Computed values

[r²SCAN] Au15Sb2Sr2 [R-3m]: unscreened plasma energy of free electrons = 3.94 eV, least unscreened plasma energy over polarisations = 3.29 eV, plasmonic quality −ε1/ε2 at 633 nm = 0.60, sunlight absorbed by an opaque piece = 33 %, daylight through a 10 nm film = 31 %, width of hyperbolic range = 0.00 eV
[r²SCAN] Ag4La5Rh [P4/mmm]: mean Bader basin volume (La) = 24.1 Å³, mean Bader basin volume (Rh) = 27.2 Å³, mean Bader basin volume (Ag) = 29.8 Å³
[r²SCAN] PPd6SnSr2 [R-3m]: bulk modulus = 90 GPa
[r²SCAN] Cl3Gd5O10Te2 [C2/m]: mean electron mass = 1.60 m_e
[r²SCAN] Ca2CdO6Os [R3]: sizes of spin moments (with spin-orbit coupling, Os) = 0.86 μB, net spin moment (with spin-orbit coupling) = 1.91 μB per formula unit
[r²SCAN] LaMgRh2Si2 [P-3m1]: mean Bader basin volume (La) = 22.9 Å³, mean Bader basin volume (Mg) = 5.0 Å³, mean Bader basin volume (Rh) = 22.1 Å³, mean Bader basin volume (Si) = 18.4 Å³
[HSE06] CoO4S [I-4]: calculated band gap = 5.24 eV
[r2SCAN+U] Cl6FeLiRb2 [Fm-3m]: mean electron mass = 11.00 m_e
[r²SCAN] Cu3GaMg2 [P6_3/mmc]: elastic constant (C11) = 183 GPa, elastic constant (C12) = 57.2 GPa, elastic constant (C13) = 57.4 GPa, elastic constant (C33) = 194 GPa, elastic constant (C44) = 54.4 GPa
[r2SCAN+U] SnV2(PO4)3 [C2]: calculated least direct gap = 0.70 eV, calculated band gap with spin-orbit coupling = 0.67 eV
[r2SCAN+rVV10] GeNa3Te3 [P2_1/c]: distance to the next valence band = 0.00 eV
[r²SCAN] Sr2NiSn6 [P-3m1]: permittivity at 633 nm (ε1) = -7.0, permittivity at 633 nm (ε2) = 21
[r²SCAN] B2 RhZr: permittivity at 633 nm (ε1) = -2.2, permittivity at 633 nm (ε2) = 9.3
[r2SCAN+rVV10] Ga2Mg2Se5 [P-3m1]: quadrupole coupling size (Ga) = 25.7 MHz, highest NQR line (Ga) = 12.8 MHz
[r2SCAN+U shifted to the HSE06 gap] wolframite-type MnO4W: onset of direct absorption at 1 per μm = 3.48 eV, calculated onset above band gap = 0.12 eV, onset of direct absorption at 10 per μm = 3.61 eV, direct absorption at 589 nm = 0.00 per μm, efficiency of an ideal solar cell 0.5 μm thick by direct absorption = 1.3 %
[r²SCAN] BiIn5Mg4 [Pmmm]: interband ε2 (0.5 eV) = 184, interband ε2 (0.75 eV) = 104, interband ε2 (1 eV) = 64, interband ε2 (1.25 eV) = 45, interband ε2 (1.5 eV) = 34, interband ε2 (2 eV) = 21